Computed values

[HSE06 on r²SCAN geometries] a-InZnO (In:Zn = 1:2), Zn atom (neighbours O at 1.96, 1.97, 2.02 and 2.37 Å; H at 1.64 Å; nearest metal In at 2.97 Å; 1.64 Å from the defect) at interstitial H (charge -1; as H on metal; nearest metals Zn at 1.6 Å, In at 1.8 Å, Zn at 2.3 Å, Zn at 3.3 Å and In at 3.4 Å) (remark: such values missed their lab check; a learned potential made the glass; usually not the lowest form at this charge; the sign means little, as η is near 1): ⁶⁷Zn C_Q = 8.5 MHz, η_Q = 0.92
[G0W0@ωB97X-D3(BJ)//ωB97X-D3(BJ)] gaseous PbCl, name: lead monochloride (remark: not checked against measurements): E_B of occupied level 1 (numbered from the HOMO, degenerate levels grouped) = 7.0 eV, E_B of occupied level 2 (numbered from the HOMO, degenerate levels grouped) = 10.9 eV, E_B of occupied level 3 (numbered from the HOMO, degenerate levels grouped) = 11.0 eV, E_B of occupied level 4 (numbered from the HOMO, degenerate levels grouped) = 11.2 eV, E_B of occupied level 5 (numbered from the HOMO, degenerate levels grouped) = 15.7 eV, E_B of occupied level 6 (numbered from the HOMO, degenerate levels grouped) = 16.4 eV
[r²SCAN+rVV10//rev-vdW-DF2] Ir(cycloocta-1,5-diene)(C5H5)_ads → Ir(cyclo[CCH2CH2CHCHCH2CH2CH])(C5H5)_ads + H_ads on the (100) facet of iridium, cod: 1,5-cyclooctadiene (remark: this method puts whole depositions too far uphill; an adsorbate's ring lies on the surface, and has nearly left its metal): ΔE_r (each adsorbed species calculated separately) = -3.69 eV
[HSE06-D3(BJ)//r²SCAN+rVV10 with a ωB97M-V cluster correction] β-Si3N4(0001) (Cl: 6.0 nm⁻², NH: 6.0 nm⁻²), etch step (*N)2(*NH)SiCl + H2O(g) → (*N)2SiCl(OH)···*NH2 (H2O adding across the Si-N back bond (to *NH)), 1.50 nm² cell (remark: r2SCAN+rVV10 missed its lab check on barriers): energy barrier from the adsorbed reactants to the transition state = 1.85 eV, E_TS (relative to separated reactants) = 1.69 eV
[r²SCAN] monoclinic HfO2 [P21/c], Lu on Hf's site next to Y on Hf's site, in its lowest form at each charge (remark: not checked against measurements): lowest principal elastic dipole moment at charge 0 (positive sign: defect expands the lattice) = 7.7 eV, second-largest principal component of the elastic dipole tensor for charge state 0 (positive if the defect expands the lattice) = 17.8 eV, P_1 in the 0 charge state (elastic dipole principal values ordered P_1 ≥ P_2 ≥ P_3, positive for dilatation of the crystal) = 23.6 eV
[PBEsol on HSE06 geometries] HfZrO4 [Pc], Y on Hf's site next to a vacancy of O, polar orthorhombic phase, Hf and Zr in alternate (001) planes, charge 0, spin 1/2, on the O site with 2 Hf and 1 Zr at a mean 2.11 Å, about C1 symmetry, nucleus: Zr with 6 O at 2.03 to 2.22 Å, with the most spin (remark: the isotropic part is numerically unsure by about 3 MHz; the isotropic part lacks core polarization): ⁹¹Zr Fermi contact term A_iso = -86.0 MHz
[DD-PBE0 on HSE06 geometries] alpha-GaN, complex of arsenic on the nitrogen site and arsenic on the nitrogen site, charge +1, spin 1/2, about Cs symmetry, nucleus: Ga with 2 N at 1.87 Å and 2 As at 2.29 Å, 2.29 Å from the atom with the most spin (remark: the isotropic part lacks core polarization): Fermi contact term for ⁶⁹Ga = -44.1 MHz, axial hyperfine coupling constant b of ⁶⁹Ga (with A∥ = a + 2b) = 28.1 MHz
[rev-vdW-DF2] reaction IrF6* → IrF5* + F* on Si-terminated IrSi(011) (axes b < a < c) precovered with 7.6 CH3 per nm², 1.57 nm² cell (remark: this method missed its lab check on clean surfaces' barriers; the layer rearranges into a higher form than its reference, and a lower one may exist; the clean surface's value is doubtful): transition-state destabilization relative to the clean surface, both energies referenced to the gas (positive = less stable) = 1.46 eV